| compound | case | method | remark | core-level C 1s binding-energy shift (relative to C bonded to 2 H, O and C in gaseous BuOH) [eV] | initial-state part of the C 1s shift (relative to C bonded to 2 H, O and C in gaseous BuOH) [eV] | final-state (screening) part of the C 1s shift (relative to C bonded to 2 H, O and C in gaseous BuOH) [eV] |
|---|---|---|---|---|---|---|
| dried amorphous SiO2, with strained, exposed Si and 1.4 free OH per nm² | C atom (bonded to 2 H, O and C) of intact adsorbed BuOH, coverage 0.69 per nm² | r2SCAN ΔSCF on r2SCAN+rVV10 geometries | not checked against measurements; one small patch, and a learned potential made the glass; the surface is metastable, as it has a lower form | 1.13 | 1.94 | -0.81 |